Simulation summary

Compound, Symmetry, System, Functional, Remark, Result
the reaction CHCHCHCCCHO* + O* → CHCHCHCCCO* + OH* on Ru(10-11), -, -, harmonic transition-state theory on RPBE//rev-vdW-DF2, -, "log10(kf/s⁻¹) at 200 °C, per site at unit coverages -7.4; log10(kf/s⁻¹) at 300 °C, per site at unit coverages -3.8; log10(kf/s⁻¹) at 400 °C, per site at unit coverages -1.3; log10 of the site-normalized backward rate constant in s⁻¹ at unit coverages, 300 °C 1.6"
beta-silicon nitride, "P63/m, no. 176", "calcium-on-silicon substitution (Ca_Si), q = -2, without phonon-carrier scattering, orientational average", PBEsol (partly with r²SCAN force constants) + T-matrix and Boltzmann transport, the same calculation in r2SCAN missed its lab check on dopants that give free carriers; the defect's scattering is probably a little low; this method makes the pure crystal's conductivity far too high; a defect's relative effect may be much too large, "defect concentration giving ΔκL/κL,0 = −10% at 300 K 2.1e+18 per cm³; defect concentration giving ΔκL/κL,0 = −50% at 300 K 3e+19 per cm³"